| Compound | Method | Remark | Minimum adatom–Ti distance in the ground-state adsorption geometry [Å] | Vertical adatom height in the most favourable adsorption site, referenced to the clean surface's outermost atom [Å] | Bader charge at the most stable site [e] | abs(μ_spin) on the adatom (Hirshfeld, lowest site) [μ_B] |
|---|---|---|---|---|---|---|
| isolated Au adatom on TiN(111) with F adsorbed at full coverage on the would-be N sites of the next layer | r2SCAN+rVV10 | the adatom is metastable, as it's lower once it enters or rearranges the surface; an idealized termination | 2.66 | 1.71 | -0.40 | 0.04 |